HISS predicts that interstitial C near the SiO<sub>2</sub> interfaces with the +c and −c polar faces of 4H-SiC (interface model 3) (4.8 Å into the amorphous SiO2 from interface 1, the Si face, (0001), of 4H-SiC against SiO2, bonded to 1 O + 1 Si at charge +2, bonded to 1 O + 2 Si at charge -2, Fermi level at the VBM of 4H-SiC, against graphite) (remark: one site in one model; includes a wider rearrangement of the stack; the defect moves or rebonds away from this site; its depth differs with its charge; not checked against measurements) has an E<sub>f</sub> (q = +2) of 3.01 eV. rev-vdW-DF2 predicts that the saddle point for O migration into the Si/Ti-terminated (0001) surface of Ti<sub>5</sub>Si<sub>3</sub> (4.2 atoms of O per nm² adsorbed (2 per cell), weakest-bound atom between its most favourable site at most 2.15 Å below the surface and its most favourable site 2.15–4.3 Å below, the others remaining on the surface) has a vertical position of O above the clean surface's outermost atoms of -2.49 Å, a nearest O–Ti separation of 1.90 Å, a minimum separation between this O and the remaining O adatoms of 3.24 Å and a partial charge on O from Bader analysis of -1.26 e. HSE predicts that Ga on Zr's site next to Ta on Zr's site in monoclinic ZrO2 [P21/c] (charge -1, spin 1/2, about C1 symmetry, nucleus: Zr with 7 O at 2.04 to 2.28 Å, 3.42 Å from the atom with the most spin) (remark: hardly checked against measurements for such a metal; the isotropic part lacks core polarization) has a ⁹¹Zr dipolar hyperfine term T (A∥ = a<sub>iso</sub> + 2T) of 0.59 MHz. HSE gives the Mg<sub>Al</sub>–Mg<sub>Al</sub> pair in α-Al<sub>2</sub>O<sub>3</sub> (charge +1, spin 3/2, about C1 symmetry, nucleus: O with 3 Al at 1.86 to 2.19 Å and 1 Mg at 1.97 Å, 2.95 Å from the atom with the most spin) (remark: the ground state is unsure) an oxygen-17 hyperfine interaction tensor eigenvalue closest to zero of 22.1 MHz, a ¹⁷O A-tensor eigenvalue of intermediate magnitude of 22.4 MHz, a ¹⁷O A-tensor eigenvalue of largest magnitude of -85.0 MHz and a core correction A<sub>1c</sub> to the ¹⁷O Fermi-contact hyperfine coupling of 30.0 MHz. DD-r2SCAN gives a vanadium-for-Sn substitution in cassiterite (SnO<sub>2</sub>) (most stable configuration of each charge state) (remark: the supercell may bias an open shell's anisotropy; not checked against measurements) a dE_f/dε_∥ ((001) biaxial strain, tension positive, charge state -1, E<sub>F</sub> = E<sub>VBM</sub>) of 30 meV/% and a dE_f/dε (uniaxial stress ∥ [100], tensile ε > 0, q = -1, E<sub>F</sub> = E<sub>VBM</sub>) of 6 meV/%. BEEF-vdW on rev-vdW-DF2 geometries predicts that an ordered monolayer of the carboxylic acid C12H25NO2 (R-COOH → RCOO* + ½ H2, R = 11-aminoundecyl) on bare Ni(111) (5.5 molecules per nm², 2 per cell) (remark: this kind of calculation missed its lab check; such changes were mostly too negative) has a ΔΦ of -2.07 eV. binary-encounter-Bethe (BEB) theory on G0W0 levels//ωB97X-D3(BJ) predicts that gaseous Cr(PF3)2 (name: bis(trifluorophosphine)chromium) (remark: not checked against measurements) has a total ionization cross section at an incident electron energy of 50 eV of 14.7 Å², a total ionization cross section at an incident electron energy of 70 eV of 16.7 Å², a total ionization cross section at an incident electron energy of 100 eV of 17.4 Å², a total ionization cross section at an incident electron energy of 200 eV of 15.5 Å², a total ionization cross section at an incident electron energy of 500 eV of 10.1 Å² and a total ionization cross section at an incident electron energy of 1000 eV of 6.36 Å². rev-vdW-DF2 predicts that an adlayer of dmap on Al-terminated Ni2Al3(10-11) (1.21 nm² cell, dmap: 1-dimethylamino-2-propoxide) has a work function Φ at 0.8 nm⁻² of 2.81 eV, a mean Bader charge per adsorbate at 0.8 per nm² of -1.06 e, a work function Φ at 1.7 nm⁻² of 2.18 eV, a mean Bader charge per adsorbate at 1.7 per nm² of -1.09 e, a work function Φ at 2.5 nm⁻² of 2.35 eV and a mean Bader charge per adsorbate at 2.5 per nm² of -1.02 e. r2SCAN with a full core hole gives an O atom (neighbours Zn at 1.98 Å (which has 5 O), Zn at 1.98 Å (4 O), In at 2.14 Å (5 O), In at 2.17 Å (5 O)) in amorphous In-Zn oxide (In:Zn = 1:2) (defect-free, quenched sample 3, rearranged to a lower form, 1 eV broadening, energy scale calibrated to ZnO's measured peak) (remark: such values missed their lab check; a learned potential made the glass) an O K-edge absorption onset at a cross section of 0.25 Mb of 531.85 eV, an O K-edge absorption centroid position in the 528–548 eV window of 538.74 eV, an energy of the 1st of 3 peaks in the oxygen K-edge X-ray absorption spectrum of 533.6 eV, an O K-edge photoabsorption peak location (no. 2 of 3) of 539.5 eV and a hν at O K-edge XAS peak 3 of 3 of 543.0 eV. G0W0@ωB97X-D3(BJ)//ωB97X-D3(BJ) gives gaseous InMe(iPr) (name: isopropyl(methyl)indium) (remark: not checked against measurements) a binding energy of occupied level 13 counted down from the HOMO, degenerate levels counted once of 21.3 eV, a binding energy of occupied level 14 counted down from the HOMO, degenerate levels counted once of 22.2 eV, a binding energy of occupied level 15 counted down from the HOMO, degenerate levels counted once of 23.6 eV, a binding energy of occupied level 16 counted down from the HOMO, degenerate levels counted once of 23.9 eV and a binding energy of occupied level 17 counted down from the HOMO, degenerate levels counted once of 24.6 eV. r²SCAN gives Mn impurity at the coincidence interface of (110)-oriented Mo and (0001)-oriented Ti (1.05 nm² of interface per solute atom, supercell with 15:14 surface cells, rotation angle 0.4°, in-plane strains in Ti of 1.4% and -0.6%) (remark: this method missed its lab check; an idealized interface, with no sites tried inside the Ti; the partner has distorted; the host has moments that may be an artifact) a Rice-Wang strengthening energy per solute atom (positive = strengthening, negative = embrittling), solute remaining on the Mo surface of 0.38 eV and a work of separation with solute minus that without, per area (solute on the Mo side of the fracture) of 0.06 J/m^2. r²SCAN gives an O atom (bonded to 4 Zn; 3.52 Å from the defect) at interstitial H (charge -1; as a hydroxyl; nearest metals Zn at 2.3 Å, Zn at 2.3 Å, Zn at 2.4 Å, Zn at 2.6 Å and Zn at 2.9 Å) in amorphous Ga-Zn-O with Ga:Zn = 1:5 (remark: such values missed their lab check; a learned potential made the glass; it may ionize in a larger cell; metals trap two of the electrons, and in HSE06 such forms are almost never as stable as charge +1; includes a lasting rearrangement of the glass) a ¹⁷O NMR quadrupolar coupling parameter C_Q of -1.87 MHz and an EFG asymmetry parameter η of 0.18. r²SCAN predicts that an O atom (bonded to 3 Ga; 2.63 Å from the defect) at an O vacancy holding one H (charge -1; as H on metal; the missing O was bonded to 2 Ga and 1 Zn; nearest metals Zn at 1.6 Å, Ga at 1.7 Å, Ga at 1.9 Å, Ga at 3.2 Å and Ga at 3.2 Å) in amorphous In-Ga-Zn oxide (In:Ga:Zn = 1:4:1) (remark: such values missed their lab check; a learned potential made the glass; metals trap two of the electrons, and in HSE06 such forms are almost never as stable as charge +1) has a ¹⁷O NMR quadrupolar coupling parameter C_Q of 6.12 MHz and an EFG asymmetry parameter η of 0.18. RPBE-D3//r2SCAN+rVV10 predicts that ZrCl4 adsorbed on bare β-Si3N4(10-10) (coverage 0.76 per nm², intact) (remark: not checked against measurements; the gap nearly closes, so it's sensitive to the cell and method; at best metastable, as a reacted form is lower in r2SCAN+rVV10) has an E<sub>ad</sub> (negative values indicate attraction to the surface) of -0.77 eV. PBE0-D3(BJ)/SMD//B3LYP-D4 predicts that Ti–N bond scission by H<sub>3</sub>PO<sub>4</sub>(aq) in the TiF<sub>3</sub>-NHTi(OH)<sub>3</sub> cluster model of an oxidized Ti nitride surface (3 additional explicit water molecules, 1 M etchant, pathway in which the metal first binds the incoming group) (remark: this method missed its lab check; no saddle was found, so a constrained structure stands in for it; includes the metal's uptake of water; the metal may hold too few waters; forms with a further bridge, which can be much lower, were left out) has a Gibbs free energy change ΔG on going from the separated reactants to the second TS (Ti–N scission) at 25 °C of -55.3 kJ/mol. binary-encounter-Bethe (BEB) theory on G0W0 levels//ωB97X-D3(BJ) predicts that gaseous NbMe4 (name: tetramethylniobium) (remark: not checked against measurements) has a maximum total electron-impact ionization cross section of 20.1 Å² and an electron energy E<sub>max</sub> at peak ionization cross section of 68 eV.